Simulation summary

| Compound | Space group | Case | Functional | Remark | Result |
|---|---|---|---|---|---|
| polar orthorhombic (Pca21) Hf$_{0.5}$Zr$_{0.5}$O$_{2}$ with Al on 9.38% of the cation sites and V on 9.38% of the cation sites | - | at zero stress, single quasirandom Hf$_{13}$Zr$_{13}$Al$_{3}$V$_{3}$O$_{64}$ supercell without domain walls, tensor axes: 1 long axis, 3 along P (P = 0 in fluorite) | r²SCAN+rVV10 | not checked against measurements | C44 71 GPa; C55 38 GPa; C66 80 GPa |
| La replacing Si near the interface of an amorphous La$_{2}$O$_{3}$ layer on amorphous SiO$_{2}$ | - | 0.6 Å into the amorphous SiO2 from interface 1, at a site bonded to 4 O, Fermi level at the VBM of amorphous La2O3, against double hcp La and Si | HISS | one site in one model; a hybrid's energy for a metal is a doubtful reference; not checked against measurements | defect formation energy in charge state -1 3.05 eV |
| surface reaction N$_{2}$H$_{4}$(ads) → 2 NH$_{2}$(ads) on Mo(321) with C$_{6}$H$_{6}$ preadsorbed at a coverage of 1.2 nm⁻² | - | slab cell with a surface area of 1.67 nm² | rev-vdW-DF2 | this method missed its lab check on clean surfaces' barriers; any barrier to entering the layer is left out; no saddle was found on the path | highest energy on the proposed pathway, relative to the vapor-phase reactant -1.68 eV |
| amorphous indium gallium zinc oxide with an atomic ratio of In:Ga:Zn = 3:2:1 | - | Zn atom (bonded to 4 O at 1.89 to 2.11 Å), defect-free quenched configuration #8 | HSE06 on r²SCAN geometries | such values missed their lab check; a learned potential made the glass | ⁶⁷Zn quadrupolar coupling constant C_Q -28.3 MHz |
| Al(Me-amd)(C$_{2}$H$_{5}$) adsorbed on NiAl(100) with Al termination | - | Me-amd: N,N'-dimethylacetamidinate | rev-vdW-DF2 | - | ΔΦ$_{ads}$ at an area of 1.0 nm² per adsorbate -0.47 eV; ω$_{max}$ of the adsorbate (harmonic) 2997 1/cm |
| P(CH$_{3}$)$_{3}$ on the Al/Cu-terminated η2-CuAl(001) surface, with a the longest and b the shortest cell axis | - | - | detailed balance with unit sticking on RPBE//rev-vdW-DF2 | the same calculation in rev-vdW-DF2 missed its lab check on binding energies | log10(k$_{d}$/s⁻¹) for desorption at 200 °C 10.6; log10(k$_{d}$/s⁻¹) for desorption at 300 °C 11.5; log10(k$_{d}$/s⁻¹) for desorption at 400 °C 12.1 |
| silylated a-SiO$_{2}$ (OSiMe3: 2.1 nm⁻², OH: 2.1 nm⁻²) | - | etch step (*O)3Si(OH) + HF(g) + H2O(g) → (*O)2SiF(OH) + *OH + H2O(g) (HF breaking the Si-O back bond, with H2O as the proton's relay), four-coordinate Si site, Si-O = 1.60/1.61/1.62/1.65 Å in the initial state, 1.61 Å bond dissociates, 1.45 nm² periodic cell | HSE06-D3(BJ)//r²SCAN+rVV10 with a CCSD(T) cluster correction | r2SCAN+rVV10 missed its lab check on barriers; a better way to the gas may need less; a higher saddle may lie on the way; a lower path may exist; one patch of a glass that a learned potential made; one site of one small amorphous model | overall reaction barrier, taken as the greatest climb from any state to a later one on the energy profile including desorption 1.86 eV |
| single Nb atom on unsupported 1H-phase WS$_{2}$ monolayer with a pore left by removing one W and its full shell of six S | - | adsorbed state, relaxed | r²SCAN+rVV10 | this method missed its lab check | d$_{⊥}$ from the sheet mid-plane 0.59 Å |
| gas-phase dissociative ionization e⁻ + AuMe(PMe3) → AuMe + PMe3⁺ + 2 e⁻ | - | - | CCSD(T)//ωB97X-D3(BJ) | not checked against measurements | thermochemical threshold at 0 K 9.82 eV |
| zincblende AlP | - | Ru at the Al position, q = +1 | HSE06 | - | Ru–P interatomic distance (4 closest P neighbours) 2.28 Å; stretching force constant between ruthenium and each of its 4 nearest phosphorus atoms 9.7 eV/Å² |
| amorphous oxide of In and Zn in the atomic ratio 1:5 | - | O atom (bonded to 4 Zn at 1.94 to 2.06 Å), defect-free quenched configuration #5 | r2SCAN | such values missed their lab check; a learned potential made the glass | nuclear quadrupole coupling constant C_Q of ¹⁷O -3.16 MHz; η (EFG) 0.35 |
| cubic In$_{3}$AlAs$_{4}$ | P-43m | Be at the In position, ordered phase of the alloy | r²SCAN+rVV10 with HSE06 band edges + a hydrogenic model with r²SCAN's band mass | spin-orbit coupling matters here, and is left out; this method missed its lab check | acceptor ionization energy (0/1-) 0.04 eV; (0/1-) defect level below the bottom of the conduction band 0.99 eV |
| gaseous P(SMe)3 | - | name: tris(methanethiolato)phosphine | B2GP-PLYP-D3(BJ)//ωB97X-D3(BJ) | not checked against measurements | IE_v 8.24 eV; adiabatic ionisation potential (AIP) 7.69 eV; adiabatic electron affinity 0.12 eV; VDE of the anion 1.56 eV |
| monoclinic HfO$_{2}$ | - | pair made of N at the O position and an O-site vacancy, on O bonded to 4 Hf at 2.20 Å on average and O bonded to 3 Hf at 2.08 Å on average, magnetization 1 μB per cell at charge +2 and 0 μB per cell at charge +1, not the lowest-energy form at charge +2 | DD-r²SCAN | one charge is never the lowest (negative U); the host also self-traps holes; such barriers missed their lab check, and real ones can be far lower | nonradiative hole capture barrier in the Marcus approximation, charge state +1 before capture 0.00 eV |
| amorphous oxide of In and Ga in the atomic ratio 1:1 | - | O atom (of those within 4 Å) whose 1s level changes most at an O vacancy holding one H (charge +1) | LAK on r²SCAN geometries | such values missed their lab check; a learned potential made the glass; some sites aren't minima in HSE06; some sites include a lasting rearrangement of the glass | mean magnitude of the ¹⁷O quadrupolar coupling constant C_Q over 24 sites 3.77 MHz; minimum magnitude of the ¹⁷O quadrupolar coupling constant C_Q over 24 sites 1.07 MHz; maximum magnitude of the ¹⁷O quadrupolar coupling constant C_Q over 24 sites 6.25 MHz; 1σ scatter of absolute ¹⁷O C_Q values over 24 sites 1.54 MHz; site-averaged ¹⁷O quadrupolar coupling magnitude abs(C_Q) over 4 sites bonded to 3 Ga 5.18 MHz; absolute value of C_Q(¹⁷O), averaged over the 5 sites with 2 In + 1 Ga coordination 5.41 MHz |
| monolayer of MgBr$_{2}$ stacked on an identically oriented SnSe$_{2}$ monolayer in the AbC BcA arrangement | - | stacking listed bottom to top, anions in uppercase, layers strained to a common in-plane lattice constant | optB86b-vdW | not checked against measurements; sensitive to the choice of valence shells | relative stacking energy (AbC AbC taken as zero) 5.15 meV per unit cell; vdW gap d$_{vdW}$ (atomic plane to atomic plane) 3.246 Å |
| hafnon (HfSiO$_{4}$) | - | Au at an interstitial site, in the lowest-lying minimum on its diffusion path | HSE06 | a rival form or path lies close; not checked against measurements | lowest principal value of the elastic dipole tensor for q = -1, E$_{F}$ = E$_{VBM}$ (positive = expansive) 17.2 eV; intermediate principal double-force moment of the defect (elastic dipole, positive = expansive), charge -1, Fermi level at the top of the valence band 22.5 eV; maximum eigenvalue of the elastic dipole tensor P$_{ij}$ for q = -1 and E$_{F}$ = E$_{VBM}$ (positive = expansive) 26.3 eV |
| ZrN(100) + 28.6 O/nm² (adsorbed on the bare surface) | - | reaction 1/2 O2(g) → O(surface), 0.84 nm² slab cell | rev-vdW-DF2//r²SCAN+rVV10 | not checked against measurements; a rebuilt layer, which a real surface needn't reach; the slab may be too thin | cumulative average reaction energy up to this coverage, starting from zero -3.17 eV; mean differential reaction energy over the coverage step from 19.1 per nm² to this coverage -2.69 eV |
| amorphous In-Ga-Zn oxide (In:Ga:Zn = 1:4:1) | - | O atom (neighbours Ga at 1.83 Å (which has 5 O), Ga at 1.93 Å (6 O), Zn at 2.10 Å (4 O), Ga at 2.12 Å (5 O); 3.88 Å from the defect) at an O vacancy (charge +2; the missing O was bonded to 1 In, 1 Ga and 1 Zn; nearest metals Zn at 2.2 Å, In at 2.4 Å, Ga at 2.7 Å, Ga at 3.2 Å and Ga at 3.8 Å), 1 eV broadening, energy scale calibrated to ZnO's measured peak | r²SCAN with a full core hole | such values missed their lab check; a learned potential made the glass | rising-edge energy at 0.25 Mb in the O K-edge absorption spectrum 532.78 eV; centre of gravity of the oxygen K-edge X-ray absorption spectrum over 528–548 eV 539.22 eV; O K-edge NEXAFS peak position (1st of 3) 535.3 eV; O K-edge XAS peak position (peak 2 of 3) 541.3 eV; hν at O K-edge XAS peak 3 of 3 544.5 eV |
| reaction Ir(cyclo[C(CHCH$_{3}$)CHCHCHCH])* → Ir* + cyclo[C(CHCH$_{3}$)CHCHCHCH]* on Ir(111) precovered with 3.9 N per nm² | - | slab cell with a surface area of 1.03 nm² | rev-vdW-DF2 | this method puts whole depositions too far uphill | energy of reaction with all species adsorbed separately 0.36 eV |
| GeAsSe | Pnna | Bi on Se's site | DD-RSH-CAM | this method missed its lab check on levels | free-to-bound emission linewidth at room temperature (hole capture in charge state -1) 0.21 eV |
| a free-standing (110) film of 12 cation layers cut from anatase (I41/amd) TiO2 | - | with 1 HF taken up on each face per 25 Å² cell | LDA on r²SCAN+rVV10 geometries | not checked against measurements | surface energy per unit area (mean of both faces, relative to the crystal and free HF at 0 K) 0.01 J/m²; binding energy per adsorbed HF relative to the pristine film (negative for favorable binding) -2.240 eV |
| hexagonal 2H-MoS$_{2}$ (P63/mmc) with S sites 2.08% occupied by Cl (7.7×10²⁰ dopants/cm³) | - | no SOC, bulk layered, periodic neutral dopants at the undoped r2SCAN+rVV10 lattice constants, m site | TASK on r²SCAN+rVV10 geometries | not checked against measurements; another form is close in energy, and other methods may prefer it | Cl character of the CBM 0.9 %; spin splitting at the bottom of the conduction band (E$_{minority}$ − E$_{majority}$) -0.001 eV |
| monoclinic InGaZnO$_{4}$ | P2/m | pair made of Hf at the In position and F at an interstitial site, ordered-cation cell, In site, coordination number 6 (O), d$_{avg}$ = 2.19 Å, M = 0 μB (q = +2), M = 1 μB (q = +1) | HSE06 | the same atoms are lower as another defect | (2+/1+) defect level above the top of the valence band 0.23 eV; (2+/1+) defect level below the bottom of the conduction band 2.79 eV |